DFT results

1. NaKH₄N₂ (Pm): HSE06 hybrid DFT theoretical band gap E_g 3.20 eV
2. ordered SnS₀.₈Te₀.₂ (C2/m), at the lattice parameters of Pb₅S₄Te: HSE06 hybrid DFT theoretical band gap E_g 0.22 eV
3. RuAsP (Pmn2₁), +2% (001) biaxial strain: revPBE0 theoretical band gap E_g 1.58 eV; vs experimental value: unstrained RuAsP (phase not stated): band gap 0.8 eV
4. Be₂RbF₅ (C2): DFT (PBEsol) theoretical band gap E_g 7.24 eV